Computed values

## face-centered cubic palladium
GGA-PBEsol results
mean density of states in a window of roughly ±0.2 eV centred on E_F: 2.226 states/eV per atom
average band velocity magnitude at E_F: 2.979 10⁵ m/s
arithmetic mean of the Voigt and Reuss shear moduli: 52.87 GPa
polycrystalline Young's modulus (Hill): 146.1 GPa
elastic stiffness coefficient c11: 245.5 GPa
elastic stiffness coefficient c12: 185.2 GPa
experimental value: shear modulus = 43.5 GPa (fcc), Young's modulus = 117 GPa (cold worked), C11 = 234 GPa, C12 = 176 GPa (fcc, 298 K)

## Ni₅Eu (P6/mmm)
GGA-PBEsol results
magnetization M: 0.8 μ_B/atom

## ZnCd₆ (R3̄)
GGA-PBEsol results
remark: without LO-TO splitting
highest-frequency Γ mode without LO–TO splitting: 145 1/cm

## BiFe₂NaO₆ (R3), ferromagnetically ordered
LDA results
calculated band gap: 0.0 eV

## Co₄Mn₃Si (P4/mmm)
r²SCAN results
volumetric mass density: 7.903 g cm⁻³
mean NN distance: 2.421 angstrom
cell parameter a: 5.636 angstrom
c-axis lattice parameter: 2.836 angstrom
avg. NN distance at the Si site (8 neighbors): 2.395 angstrom

## lead(II) oxalate (C2/c), -0.8% biaxial strain parallel to (010)
HSE results
calculated band gap: 4.2 eV

## Ni₅PdB₂ (Immm)
HISS results
calculated band gap: 0.0 eV

## post-perovskite iron sesquioxide
r²SCAN results
mean density of states in a window of roughly ±0.2 eV centred on E_F: 0.232 states/eV per atom
spin polarisation in the vicinity of the Fermi level: 56.57 %
maximum spin magnetic moment on a single atom: 4.111 μ_B
experimental value: Fe2O3 (α, corundum, R-3c): ordered moment = 5 μB (for Fe)